{"formula": "GaNi₅Sc₆", "sg": "Cmmm, orthorhombic", "xc": "r2SCAN", "average interband ε₂ between 800 and 2500 nm": 18}